Co2Pt2PdNi (C2/m), +0.5% biaxial strain in the (001) plane by BLYP => average DOS within approximately ±0.2 eV of the Fermi level 1.107 states/eV per atom, spin polarization P close to the Fermi level -63.15 %, highest spin moment of any atom 1.904 μB
Ge$_5$C (Imm2) by TPSS => average DOS within approximately ±0.2 eV of the Fermi level 0.080 states/eV per atom
SbNbTe$_4$ (P$\bar{6}$m2) by r2SCAN => average DOS within approximately ±0.2 eV of the Fermi level 0.831 states/eV per atom
titanium tantalum niobium carbide TiTaNbC$_3$ (P3m1), (10$\bar{1}$0) in-plane biaxial strain of +2.25%, no out-of-plane cell relaxation by optB86b-vdW => average DOS within approximately ±0.2 eV of the Fermi level 0.333 states/eV per atom
intermetallic LaAg$_2$ (Imma) by r2SCAN => average DOS within approximately ±0.2 eV of the Fermi level 0.780 states/eV per atom
VS$_2$ (vanadium disulfide), two-dimensional (2D) nanosheet, under an in-plane biaxial strain of +2.4% by LDA (remark: doubtful) => average DOS within approximately ±0.2 eV of the Fermi level 0.802 states/eV per atom, highest spin moment of any atom 0.000 μB
intermetallic LiRh$_3$ (Imm2), biaxially strained by -0.8% in the (100) plane by PBE => average DOS within approximately ±0.2 eV of the Fermi level 0.905 states/eV per atom, avg. Fermi velocity v$_F$ 4.009 10⁵ m/s, ΔE vs. the undeformed cell 2.018 meV/atom, mean in-plane normal stress in the tension-positive convention -2.881 GPa
Sb$_3$AlPAs$_3$ (Pm) by PBE => average DOS within approximately ±0.2 eV of the Fermi level 0.200 states/eV per atom
diamond-cubic germanium (Fd$\bar{3}$m) by LDA => average DOS within approximately ±0.2 eV of the Fermi level 0.027 states/eV per atom
Au2CuInSn4 (P2/m), +1.5% uniaxial strain along [100] by optB86b-vdW => average DOS within approximately ±0.2 eV of the Fermi level 0.431 states/eV per atom
ordered Ta$_{0.5}$Nb$_{0.5}$Co$_3$ (P4/mmm), uniaxial ε_[001] = +2.4%, ε$_⊥$ = 0 by PW91 => average DOS within approximately ±0.2 eV of the Fermi level 1.113 states/eV per atom
ordered ZrSi$_{0.75}$Ge$_{0.25}$ (P2/m) by PBE => average DOS within approximately ±0.2 eV of the Fermi level 0.416 states/eV per atom
intermetallic PtFe$_5$ (P4/mmm) by PBE => average DOS within approximately ±0.2 eV of the Fermi level 0.882 states/eV per atom, spin polarization P close to the Fermi level -45.31 %, highest spin moment of any atom 2.831 μB
SnTiS$_2$Se$_2$ (P2/m) by LDA => average DOS within approximately ±0.2 eV of the Fermi level 0.267 states/eV per atom
CoPdSi2 (P21) by PBE => average DOS within approximately ±0.2 eV of the Fermi level 0.422 states/eV per atom
Ti$_2$CSn MAX phase, biaxially strained by -0.8% in the (0001) plane by PBE => average DOS within approximately ±0.2 eV of the Fermi level 0.460 states/eV per atom
GaSb (gallium antimonide) (Immm) by PBE => average DOS within approximately ±0.2 eV of the Fermi level 0.407 states/eV per atom, avg. Fermi velocity v$_F$ 12.10 10⁵ m/s, energy relative to zinc blende 191.9 meV/atom
intermetallic Li$_3$Ag$_3$Sn$_2$ (Pmm2), biaxially strained by +2% in the (001) plane by r2SCAN => average DOS within approximately ±0.2 eV of the Fermi level 0.256 states/eV per atom, ΔE vs. the undeformed cell 3.870 meV/atom, mean in-plane normal stress in the tension-positive convention 1.657 GPa
ordered Zr$_{0.2}$Ti$_{0.8}$N (C2/m), -2% [010] uniaxial strain by PBEsol => average DOS within approximately ±0.2 eV of the Fermi level 0.394 states/eV per atom, ΔE vs. the undeformed cell 5.494 meV/atom, stress along the uniaxial loading direction (positive for tension) -9.030 GPa
B2 FeCo (Pm$\bar{3}$m) by PBE => average DOS within approximately ±0.2 eV of the Fermi level 0.683 states/eV per atom, avg. Fermi velocity v$_F$ 4.018 10⁵ m/s, spin polarization P close to the Fermi level -54.87 %, highest spin moment of any atom 2.800 μB [expt.: ordered moment = 2.9 μB (for Fe)]
Se (selenium) (Pm$\bar{3}$m) by PBE => average DOS within approximately ±0.2 eV of the Fermi level 0.498 states/eV per atom, avg. Fermi velocity v$_F$ 15.79 10⁵ m/s
intermetallic Co$_5$Ni$_2$Cu (P3m1) by LDA => average DOS within approximately ±0.2 eV of the Fermi level 0.963 states/eV per atom, spin polarization P close to the Fermi level -58.22 %, highest spin moment of any atom 1.571 μB
HfWO4 (P4/mmm) by r2SCAN => average DOS within approximately ±0.2 eV of the Fermi level 0.719 states/eV per atom
ordered KAl$_{1.5}$Ga$_{1.5}$ (R3m) by r2SCAN => average DOS within approximately ±0.2 eV of the Fermi level 0.240 states/eV per atom
copper zinc tin oxide CuZnSn$_2$O$_6$ (R3) by rVV10 => average DOS within approximately ±0.2 eV of the Fermi level 0.408 states/eV per atom, spin polarization P close to the Fermi level -99.98 %, highest spin moment of any atom 0.631 μB
NiTeSe (P3m1), -1% [0001] uniaxial strain by PBE => average DOS within approximately ±0.2 eV of the Fermi level 0.511 states/eV per atom, avg. Fermi velocity v$_F$ 5.064 10⁵ m/s, ΔE vs. the undeformed cell 0.278 meV/atom, stress along the uniaxial loading direction (positive for tension) -0.386 GPa
Sn$_2$Si$_3$C$_4$Ge (R3m), under 6 GPa pressure by rev-vdW-DF2 => average DOS within approximately ±0.2 eV of the Fermi level 0.209 states/eV per atom
NaS (sodium disulfide) (Pm$\bar{3}$m), under 6 GPa pressure by LDA => average DOS within approximately ±0.2 eV of the Fermi level 0.704 states/eV per atom, avg. Fermi velocity v$_F$ 6.116 10⁵ m/s, enthalpy relative to the P63/mmc phase 242.4 meV/atom
ZrSiCSn (Pmn21), on the lattice of GeSiCSn by r2SCAN => average DOS within approximately ±0.2 eV of the Fermi level 0.405 states/eV per atom
intermetallic Au$_3$In$_2$ (P$\bar{3}$m1) by r2SCAN => average DOS within approximately ±0.2 eV of the Fermi level 0.249 states/eV per atom
intermetallic NiCuSn$_3$ (P3m1) by PBE => average DOS within approximately ±0.2 eV of the Fermi level 0.492 states/eV per atom, Drude plasma energy ħω_p averaged over directions 6.942 eV, in-plane Drude plasma frequency 6.803 eV, ω$_p$ ∥ c 7.214 eV, bulk resistivity × MFP, directional mean 9.511 10⁻¹⁶ Ω m², bulk resistivity × MFP, basal plane 9.662 10⁻¹⁶ Ω m²
intermetallic NiCu$_2$Ag (P4/mmm) by WC (remark: doubtful) => average DOS within approximately ±0.2 eV of the Fermi level 0.528 states/eV per atom, avg. Fermi velocity v$_F$ 4.935 10⁵ m/s